Simulation summary

## InGaZnO4 (amorphous, low density, 5.24 g/cm³), Ga atom (bonded to 4 O; 3.60 Å from the defect) at interstitial H (charge -1; as H on metal; nearest metals Zn at 1.6 Å, Zn at 1.7 Å, In at 3.3 Å, Zn at 3.4 Å and Zn at 3.4 Å)
r2SCAN results
remark: not checked against measurements; a learned potential made the glass; usually not the lowest form at this charge; without the cell's charged background, about 0.2 eV higher per unit of positive charge; with the core hole its sign may differ
initial-state chemical shift of the Ga 1s binding energy from its mean in the defect-free film: 0.19 eV
change in the atom's initial-state Ga 1s binding energy on introducing the defect: -0.03 eV